Computed values

reaction Ta(N(CH3)2)3(NH)* → Ta(N(CH3)2)3* + NH* on N-terminated ε-TaN(10-11) by rev-vdW-DF2 (remark: the saddle has no imaginary mode on a rigid slab) -> stretched Ta-N bond length in the TS geometry (bond breaking) 3.30 Å, total net Bader charge of the adsorbed species in the TS geometry -0.70 e, zero-point vibrational energy correction to the forward reaction barrier -0.02 eV